Simulation summary

| Compound | Space group | Case | Method | Remark | Result |
|---|---|---|---|---|---|
| niobium tetratelluride | #15 | point defect Pb_{Nb}, 1 of 6 replaced | r2SCAN meta-GGA | - | computed energy separation between the highest filled and lowest empty states 0.000 eV |
| CsTe | #55 | point defect Ba_{Cs}, Ba doping level: 6.25% | B1WC | doubtful: the k-mesh, or the interpolation on it, may be too coarse | computed energy separation between the highest filled and lowest empty states 0.451 eV |
| Ga₃AlPAs₃ | #7 | point defect V_{As}× (next to 2 Al and 2 Ga), calculated in a cell of 32 atoms | DFT-LDA | - | computed energy separation between the highest filled and lowest empty states 0.000 eV |
| BaB₂VO₆ | #148 | point defect Be_{B}, 1 of 8 replaced | HSE06 hybrid DFT | - | computed energy separation between the highest filled and lowest empty states 0.914 eV; total spin magnetic moment of the cell 3 μ_B; maximum site-projected spin moment 0.956 μ_B |
| BaInSnH | #156 | point defect Ga_{In}, Ga doping level: 25% | PBEsol+D3 | - | computed energy separation between the highest filled and lowest empty states 0.152 eV |
| Ga₆Al₂N₅P₃ | #6 | point defect C_{P} (site 1 of 3), 1 of 6 replaced | TM | - | computed energy separation between the highest filled and lowest empty states 0.000 eV |
| NaHgPO₄ | #63 | point defect F_{O} (site 2 of 2), 1 of 16 replaced | HSE06 hybrid DFT | - | computed energy separation between the highest filled and lowest empty states 0.000 eV |
| kesterite CZTSe | #82 | - | N12-SX | - | computed energy separation between the highest filled and lowest empty states 0.765 eV |
| M′-type samarium tantalate | - | - | PBE0-1/3 | - | computed energy separation between the highest filled and lowest empty states 6.704 eV; maximum site-projected spin moment 4.897 μ_B |
| In₆Ga₂PtO₈ | #225 | point defect Co_{In}, 1 of 12 replaced | r²SCAN+rVV10 | - | computed energy separation between the highest filled and lowest empty states 0.038 eV |
| Pb₄S₃Se | #25 | point defect V_{Se}×, calculated in a cell of 32 atoms | HSE06 hybrid DFT | - | computed energy separation between the highest filled and lowest empty states 0.000 eV |
| AgCuGa₂Se₂Te₂ | #5 | - | vdW-DF3-opt2 | - | computed energy separation between the highest filled and lowest empty states 0.095 eV |
| In₃AlAs₄ | #6 | point defect As_{Al}× (site 2 of 2), calculated in a cell of 32 atoms | WC | - | computed energy separation between the highest filled and lowest empty states 0.000 eV |
| tellurium tetrabromide | #15 | point defect V_{Br}× (1-fold site), calculated in a cell of 30 atoms | DD-r²SCANH | - | computed energy separation between the highest filled and lowest empty states 2.237 eV; total spin magnetic moment of the cell 1 μ_B |
| 3R graphite (carbon) | - | point defect Ge_{C}, 1 of 64 replaced | HSE06 hybrid DFT | - | computed energy separation between the highest filled and lowest empty states 0.029 eV |
| scheelite-type barium tungstate | - | point defect Hf_{W}, 1 of 4 replaced | DD-RSH-CAM | - | computed energy separation between the highest filled and lowest empty states 4.038 eV; total spin magnetic moment of the cell 2 μ_B; maximum site-projected spin moment 0.844 μ_B |